1. monoclinic CoV2Se4 [C2/m, monoclinic], (40-1) slab, top layer Co0.5Se0.5 (out of CoSe2), then a half layer of V, a half layer of Se, a half layer of Se, a half layer of V, Co0.5Se1.5 (out of CoSe2) and V: DFT-r2SCAN electron work function 4.73 eV
2. hexagonal HfNiGa [P-62m, hexagonal], (11-20) slab, top layer 2 Ga, then 3 Ni: DFT-r2SCAN electron work function 4.56 eV
3. Fe2NiPd [P4/mmm], (100) surface, ending in FeNi over FePd: DFT-r2SCAN electron work function 4.49 eV
4. β-MgPd3 [Pm-3m], (100) surface, ending in MgPd over 2 Pd: DFT-r2SCAN electron work function 4.36 eV
5. ThNiSn [F-43m], (100) surface, ending in Ni over ThSn: DFT-r2SCAN electron work function 3.64 eV
6. hexagonal SrNi3Ge2 [P6_3/mmc, hexagonal], (10-10) slab, top layer NiGe, then NiGe: DFT-r2SCAN electron work function 4.44 eV
7. Zr3ON [R-3], (10-10) surface, ending in half a plane of Zr3ON over Zr3ON: DFT-r2SCAN electron work function 3.06 eV
8. tetragonal SrCu3O4 [P4/mmm, tetragonal], (110) slab, top layer SrCuO2, then Cu2O2: DFT-r2SCAN electron work function 3.45 eV
9. orthorhombic VIr2Al8 [Immm, orthorhombic], (100) slab, top layer VIr2Al8, then VIr2Al8: DFT-r2SCAN electron work function 4.63 eV
10. orthorhombic Rh8Zn5B4 [Cmmm, orthorhombic], (110) slab, top layer Rh, then Zn: DFT-r2SCAN electron work function 4.43 eV
11. hexagonal GaTi3N2 [P6_3/mmc, hexagonal], (10-10) slab, top layer 0.5 Ga (out of GaTi), then Ti (out of TiN), N (out of TiN), Ga0.5Ti (out of GaTi) and TiN: DFT-r2SCAN electron work function 3.56 eV
12. orthorhombic Fe5B6 [Cmmm, orthorhombic], (001) slab, top layer a half layer of Fe2B4, then Fe3B2: DFT-r2SCAN electron work function 4.77 eV
13. orthorhombic Zr3NiIr2GaAl2 [Amm2, orthorhombic], (011) slab, top layer a half layer of Ga, then ZrNiAl: DFT-r2SCAN electron work function 4.27 eV
14. trigonal BaLaZn2Ge2 [P-3m1, trigonal], (10-11) slab, top layer a half layer of La, then Zn: DFT-r2SCAN electron work function 2.84 eV
15. hexagonal MoRu3 [P6_3/mmc, hexagonal], (10-11) slab, top layer MoRu, then 2 Ru: DFT-r2SCAN electron work function 4.45 eV
16. A15 niobium-tin, (100) slab, top layer Nb2Sn, then Nb: DFT-r2SCAN electron work function 4.18 eV
17. cubic Co2TiGe [Fm-3m, cubic], (100) slab, top layer a half layer of Co, then TiGe: DFT-r2SCAN electron work function 3.99 eV
18. triclinic Ca8In3 [P-1, triclinic], (100) slab, top layer Ca, then Ca and Ca2In2: DFT-r2SCAN electron work function 3.13 eV
19. triclinic Ta6S [P-1, triclinic], (010) slab, top layer Ta, then Ta and S: DFT-r2SCAN electron work function 3.80 eV
20. tetragonal Pd5SbAs [P4/mmm, tetragonal], (112) slab, top layer 2 Pd, then PdSbAs: DFT-r2SCAN electron work function 4.79 eV
21. hexagonal NbAu2 [P6/mmm, hexagonal], (0001) slab, top layer Nb, then 2 Au: DFT-r2SCAN electron work function 3.77 eV
22. tetragonal IrAu4Zn5 [P4/mmm, tetragonal], (001) slab, top layer Zn, then Ir: DFT-r2SCAN electron work function 3.48 eV
23. monoclinic Ta12NbO33 [C2, monoclinic], (20-1) slab, top layer O, then O (out of TaO), O, Nb and TaO: DFT-r2SCAN electron work function 6.86 eV
24. rhombohedral MgIr3Si7 [R-3c, rhombohedral], (10-11) slab, top layer a half layer of IrSi, then Mg: DFT-r2SCAN electron work function 4.40 eV